[RPBE] O interstitial at the Σ9 (221)/[1-10] symmetric tilt GB in CsCl-type NiAl, 1 solute atom per 0.74 nm² (remark: not checked against measurements): segregation energy from an interstitial site in bulk NiAl (negative if bound) (most stable site) = -1.77 eV
[RPBE] interstitial H at the NiAl(110)/Ta-terminated WC-type TaN(0001) interface, one solute atom per 1.51 nm², with TaN strained 1.5% and -0.6% to fit a 13:20 surface-cell match at 16.1° rotation (remark: not checked against measurements; an idealized interface, with no sites tried inside the TaN): segregation energy from an interstitial site in bulk NiAl (negative if bound) (most stable site) = -0.85 eV